DFT results

Calculations on a (101̄0)-oriented surface of YPd₂Si (P6₃/mmc) (3.7 Å slab) with HSE06 hybrid DFT (remark: doubtful: it includes the strain energy of another functional's geometry) yield a γ_surf of 1.7 J/m2.

With GW (G₀W₀@r²SCAN), we obtain for YScTa₂O₈ (P2) a median optical transition energy of 10.30 eV.

With DFT-LDA, we obtain for a neutral Sc vacancy defect (VSc) (next to 2 As and 4 Te) in Sc₄AsTe₄ (C2/m) (pure-element reservoirs, 27-atom supercell) (remark: doubtful: it includes the strain energy of another functional's geometry) a defect formation enthalpy ΔH_f of 3.3 eV.

With r2SCAN meta-GGA, we obtain for Co₃AgCu₃ (R3m) a magnetization M of 0.8 μB per atom.

Calculations on a (0001)-oriented surface of Mg₃Pd₄Al₂ (P3̄m1) (8.4 Å slab) with rev-vdW-DF2 yield a density of electronic states g(E) within roughly 0.2 eV on either side of the Fermi level of 0.339 states/eV per atom.

With PBEsol+DMFT, we obtain for NbCoGe (F-43m) a largest screened d-shell local moment in the paramagnetic phase of 0.039 μB and a max. d-shell μ_inst of 1.719 μB.

Calculations on YPt2Cu2 (I4/mmm) with DFT (PBEsol) yield a compression modulus of 145 GPa.

With HISS+SOC, we obtain for the (110) surface of Pd3CuGa2 (P4/mmm) (8.8 Å film) a density of electronic states g(E) within roughly 0.2 eV on either side of the Fermi level of 0.282 states/eV per atom.